{"compound": "clean TiN(100) surface", "system": "ordered monolayer of the phosphonic acid C12H11O3P (R-PO(OH)2 → RPO3H* + ½ H2, R = biphenyl-4-yl), grafting density 3.2 molecules/nm², 2 per simulation cell", "method": "rev-vdW-DF2", "remark": "this kind of calculation missed its lab check; such changes were mostly too negative", "change in work function after coating (Δφ) [eV]": -0.36}
{"compound": "bare α-Al2O3(0001) slab", "system": "ordered monolayer of the carboxylic acid C12H22O2 (R-COOH → RCOO* + H*, R = undec-10-enyl, H* on a surface anion), grafting density 2.56 molecules/nm², 1 per simulation cell", "method": "optB88-vdW on rev-vdW-DF2 geometries", "remark": "this kind of calculation missed its lab check; such changes were mostly too negative", "ΔΦ (vacuum level shift, no band bending) [eV]": -1.07}
{"compound": "pristine (001) facet of monoclinic-phase WO3", "system": "ordered monolayer of the thiol C6H6S (R-SH → RS* + H*, R = phenyl, H* on a surface anion), grafting density 1.84 molecules/nm², 1 per simulation cell", "method": "BEEF-vdW on rev-vdW-DF2 geometries", "remark": "this kind of calculation missed its lab check; such changes were mostly too negative; protons moved, so the layer isn't quite the equation's product", "ΔΦ (vacuum level shift, no band bending) [eV]": -1.18}
{"compound": "clean Cu2O(111) surface", "system": "ordered monolayer of the phosphonic acid C12H11O3P (R-PO(OH)2 → RPO3H* + H*, R = biphenyl-4-yl, H* on a surface anion), grafting density 4.84 molecules/nm², 3 per simulation cell", "method": "optB88-vdW on rev-vdW-DF2 geometries", "remark": "this kind of calculation missed its lab check; such changes were mostly too negative; a non-stoichiometric surface may be more stable; not every molecule is bonded to the surface; protons moved, so the layer isn't quite the equation's product; includes a rearrangement of the surface", "ΔΦ (vacuum level shift, no band bending) [eV]": -1.49}
{"compound": "clean Ru(0001)", "system": "ordered monolayer of the thiol C11H24S (R-SH → RS* + ½ H2, R = undecyl), grafting density 5.29 molecules/nm², 1 per simulation cell", "method": "rev-vdW-DF2", "remark": "this kind of calculation missed its lab check; such changes were mostly too negative", "change in work function after coating (Δφ) [eV]": -2.48}
{"compound": "clean Mo(110)", "system": "ordered monolayer of the carboxylic acid C13H23F3O2 (R-COOH → RCOO* + ½ H2, R = 12,12,12-trifluorododecyl), grafting density 3.58 molecules/nm², 1 per simulation cell", "method": "r²SCAN+rVV10 on rev-vdW-DF2 geometries", "remark": "this kind of calculation missed its lab check; such changes were mostly too negative; a carboxylate has bent over, and binds through its carbon too", "change in work function after coating (Δφ) [eV]": -0.05}
{"compound": "clean Co(0001)", "system": "ordered monolayer of the alkyne C10H18 (R-C≡CH → RCC* + ½ H2, R = octyl), grafting density 4.76 molecules/nm², 1 per simulation cell", "method": "rev-vdW-DF2", "remark": "this kind of calculation missed its lab check; such changes were mostly too negative", "change in work function after coating (Δφ) [eV]": -1.36}
{"compound": "clean Cu(111)", "system": "ordered monolayer of the phosphonic acid C18H39O3P (R-PO(OH)2 → RPO3H* + ½ H2, R = octadecyl), grafting density 4.55 molecules/nm², 1 per simulation cell", "method": "rev-vdW-DF2", "remark": "this kind of calculation missed its lab check; such changes were mostly too negative", "change in work function after coating (Δφ) [eV]": -1.01}